Calculated properties

HISS gives CdBeSe2 (space group P-4m2) a computed electronic band gap at the HISS level of 2.94 eV and a computed HISS minimum direct gap minus fundamental gap of 0.00 eV.
HISS gives 3C-SiC a computed electronic band gap at the HISS level of 2.75 eV and a computed HISS minimum direct gap minus fundamental gap of 3.70 eV. When SiC (F-43m) is measured, the band gap is 2.39 eV (3C).
HISS predicts that trechmannite AgAsS2 has a computed electronic band gap at the HISS level of 2.72 eV and a computed HISS minimum direct gap minus fundamental gap of 0.16 eV. When AgAsS2 (phase not stated) is measured, the band gap is 1.95 eV.
HISS gives TlBiSe2 (space group R-3m) a computed electronic band gap at the HISS level of 0.62 eV and a computed HISS minimum direct gap minus fundamental gap of 0.00 eV.